Simulation summary

[r²SCAN] Zr2PtGe2 (P4/mbm), (100) surface, 13.1 Å film: work function φ = 3.53 eV
[HSE] Ba2PdPtS12 (P-1): average bond length from Pd to its 4 closest atoms = 2.359 Å